[DFT-r2SCAN] hexagonal ordered Hf0.5Ti0.5P (space group P63mc): G-modulus = 95.8 GPa, Young's modulus of elasticity = 236 GPa, Poisson's ratio (μ) = 0.23, density = 7.15 g/cc, incompressibility K = 146 GPa, universal anisotropy factor AU = 0.47
[DFT-r2SCAN] tetragonal Ba2InGa3Ge4 (space group P-4m2): G-modulus = 17.6 GPa, Young's modulus of elasticity = 47.4 GPa, Poisson's ratio (μ) = 0.35, density = 6.14 g/cc, incompressibility K = 52.4 GPa, universal anisotropy factor AU = 6.2
[DFT-r2SCAN] tetragonal ZrNiPdAl5 (space group I4mm): G-modulus = 87.0 GPa, Young's modulus of elasticity = 213 GPa, Poisson's ratio (μ) = 0.23, density = 5.36 g/cc, incompressibility K = 130 GPa, universal anisotropy factor AU = 0.07
[DFT-r2SCAN] La2MnAgAs2O2 (space group P-4m2): G-modulus = 35.8 GPa, Young's modulus of elasticity = 92.5 GPa, Poisson's ratio (μ) = 0.29, density = 6.59 g/cc, incompressibility K = 71.9 GPa, universal anisotropy factor AU = 0.61
[DFT-r2SCAN] trigonal Co2Si3 (space group P-3m1): G-modulus = 107 GPa, Young's modulus of elasticity = 273 GPa, Poisson's ratio (μ) = 0.28, density = 5.81 g/cc, incompressibility K = 209 GPa, universal anisotropy factor AU = 0.10
[DFT-r2SCAN] orthorhombic AgScGeS3 (space group Cmcm): G-modulus = 24.1 GPa, Young's modulus of elasticity = 61.9 GPa, Poisson's ratio (μ) = 0.28, density = 4.22 g/cc, incompressibility K = 41.4 GPa, universal anisotropy factor AU = 1.9
[r2SCAN+rVV10] orthorhombic Ba2LaMnTe5 (space group Cmc21): G-modulus = 16.3 GPa, Young's modulus of elasticity = 41.8 GPa, Poisson's ratio (μ) = 0.29, density = 5.61 g/cc, incompressibility K = 32.1 GPa, universal anisotropy factor AU = 0.48
[DFT-r2SCAN] cubic Mn2Al3 (space group P4132): G-modulus = 61.6 GPa, Young's modulus of elasticity = 149 GPa, Poisson's ratio (μ) = 0.21, density = 4.54 g/cc, incompressibility K = 84.2 GPa, universal anisotropy factor AU = 0.13
[r2SCAN+rVV10] orthorhombic SnClF (space group Pnma): G-modulus = 11.7 GPa, Young's modulus of elasticity = 29.5 GPa, Poisson's ratio (μ) = 0.26, density = 4.35 g/cc, incompressibility K = 18.9 GPa, universal anisotropy factor AU = 1.8
[DFT-r2SCAN] TaFe4Pd (space group F-43m): G-modulus = 98.4 GPa, Young's modulus of elasticity = 253 GPa, Poisson's ratio (μ) = 0.29, density = 10.8 g/cc, incompressibility K = 198 GPa, universal anisotropy factor AU = 0.30
[r2SCAN+U] CrTi3Sb2(PO4)6 (space group P1): G-modulus = 49.4 GPa, Young's modulus of elasticity = 111 GPa, Poisson's ratio (μ) = 0.12, density = 3.57 g/cc, incompressibility K = 47.5 GPa, universal anisotropy factor AU = 0.34
[DFT-r2SCAN] tetragonal Hf3Pd (space group P4/mmm): G-modulus = 51.0 GPa, Young's modulus of elasticity = 135 GPa, Poisson's ratio (μ) = 0.32, density = 13.4 g/cc, incompressibility K = 128 GPa, universal anisotropy factor AU = 2.0
[DFT-r2SCAN] tetragonal Ba2ScZn3Sn4 (space group P-4m2): G-modulus = 28.4 GPa, Young's modulus of elasticity = 71.5 GPa, Poisson's ratio (μ) = 0.26, density = 6.12 g/cc, incompressibility K = 49.1 GPa, universal anisotropy factor AU = 0.36
[DFT-r2SCAN] La6Mg23Ir (space group Fm-3m): G-modulus = 20.9 GPa, Young's modulus of elasticity = 53.3 GPa, Poisson's ratio (μ) = 0.27, density = 3.35 g/cc, incompressibility K = 39.2 GPa, universal anisotropy factor AU = 0.51
[DFT-r2SCAN] BaMg4In8 (space group I4/mmm): G-modulus = 16.3 GPa, Young's modulus of elasticity = 43.1 GPa, Poisson's ratio (μ) = 0.33, density = 5.73 g/cc, incompressibility K = 40.9 GPa, universal anisotropy factor AU = 0.01
[DFT-r2SCAN] tetragonal Y2FeGa8 (space group P4/mmm): G-modulus = 51.2 GPa, Young's modulus of elasticity = 126 GPa, Poisson's ratio (μ) = 0.23, density = 6.63 g/cc, incompressibility K = 78.1 GPa, universal anisotropy factor AU = 0.06